DFT results

* hexagonal Hf-Zr-Ti compound HfZrTi in P-6m2: r²SCAN wavelength of the reflectance dip 410 nm, reflectance at the local minimum of the reflection spectrum 53 %
* tetragonal Ni-Pt-Al compound Ni3PtAl4 in P4/mmm: r²SCAN wavelength of the reflectance dip 600 nm, reflectance at the local minimum of the reflection spectrum 34 %
* hexagonal magnesium aluminum boride (Mg2Al3B10) in P6/mmm: r²SCAN wavelength of the reflectance dip 390 nm, reflectance at the local minimum of the reflection spectrum 16 %
* tetragonal strontium nickel germanide (SrNi2Ge2) in I4/mmm: r²SCAN wavelength of the reflectance dip 650 nm, reflectance at the local minimum of the reflection spectrum 37 %
* Ni3Sn2Se2 in R-3m: r²SCAN wavelength of the reflectance dip 450 nm, reflectance at the local minimum of the reflection spectrum 45 %
* orthorhombic lutetium nickel silicide (LuNiSi2) in Cmcm: r²SCAN wavelength of the reflectance dip 660 nm, reflectance at the local minimum of the reflection spectrum 45 %
* Ti4CrIr3 in P4/mmm: r²SCAN wavelength of the reflectance dip 410 nm, reflectance at the local minimum of the reflection spectrum 50 %
* CaIrZn in Imma: r²SCAN wavelength of the reflectance dip 400 nm, reflectance at the local minimum of the reflection spectrum 40 %
* cubic erbium nickel silicide (Er3Ni6Si2) in Im-3m: r²SCAN wavelength of the reflectance dip 420 nm, reflectance at the local minimum of the reflection spectrum 42 %
* Sr2PtAs2 in C2/m: r²SCAN+rVV10 wavelength of the reflectance dip 690 nm, reflectance at the local minimum of the reflection spectrum 33 %
* monoclinic calcium silver germanide (CaAg2Ge) in Cm: r²SCAN wavelength of the reflectance dip 510 nm, reflectance at the local minimum of the reflection spectrum 48 %
* tetragonal Rh-Ga-Al compound Rh2GaAl in P4/mmm: r²SCAN wavelength of the reflectance dip 550 nm, reflectance at the local minimum of the reflection spectrum 41 %